First-principles data

InGaSb2 (R3m, #160) | r2SCAN+D3(BJ)-ATM | density of states within about 0.2 eV of the Fermi level: 0.019 states/eV per atom
V3NbRu2 (P4/mmm, #123) | PBEsol | density of states within about 0.2 eV of the Fermi level: 1.111 states/eV per atom | shear modulus (Hill average): 72.98 GPa | Young's modulus (Hill average): 198.9 GPa | elastic constant C11: 346.6 GPa | elastic constant C12: 214.3 GPa | elastic constant C13: 167.9 GPa
MgZrCuAg (F-43m, #216) | r2SCAN | density of states within about 0.2 eV of the Fermi level: 0.452 states/eV per atom | mean Fermi velocity: 5.025 10⁵ m/s | shear modulus (Hill average): 41.48 GPa | Young's modulus (Hill average): 109.8 GPa | elastic constant C11: 138.2 GPa | elastic constant C12: 86.72 GPa
AgAl3 (Pmmn) | PBEsol | density of states within about 0.2 eV of the Fermi level: 0.291 states/eV per atom
MgYSc2O (P4/mmm, #123) | HSEsol | density of states within about 0.2 eV of the Fermi level: 0.464 states/eV per atom
Fe2Co (I4/mmm, #139), at 4 GPa | HSE06 | density of states within about 0.2 eV of the Fermi level: 0.258 states/eV per atom | spin polarisation near the Fermi level: -12.31 % | largest spin moment on one atom: 3.177 μB
Ta2W4Mo (R-3m, #166) | LDA | density of states within about 0.2 eV of the Fermi level: 0.393 states/eV per atom
LaFeSb2 (P4/nmm, #129) | r2SCAN+rVV10 (remark: not the ground state; doubtful) | density of states within about 0.2 eV of the Fermi level: 0.662 states/eV per atom
CaAu2AgZn2 (P-3m1, #164) | LDA | density of states within about 0.2 eV of the Fermi level: 0.320 states/eV per atom
CaCu4As2 (R-3m), +2.25% shear strain between [0001] and [1-100] | HSE06 | density of states within about 0.2 eV of the Fermi level: 0.114 states/eV per atom | energy relative to the unstrained cell: 0.512 meV/atom | shear stress: 0.477 GPa
Sc2RuIn (P4/mmm) | BLYP | density of states within about 0.2 eV of the Fermi level: 0.405 states/eV per atom | mean Fermi velocity: 5.238 10⁵ m/s
La2AsTe (R-3m) | MS-B86bl | density of states within about 0.2 eV of the Fermi level: 0.433 states/eV per atom | mean Fermi velocity: 5.460 10⁵ m/s